According to PBEsol on HSE06 geometries, Ga_N in wurtzite gallium nitride (charge -1, spin 1/2, about Cs symmetry, nucleus: Ga with 3 N at 1.97 to 1.98 Å and 1 Ga at 2.20 Å, 2.2 Å from the atom with the most spin) has a quadrupole coupling eQVzz/h of ⁶⁹Ga of -24.3 MHz and a net spin on the atom (in its Voronoi cell) of 0.018 electrons.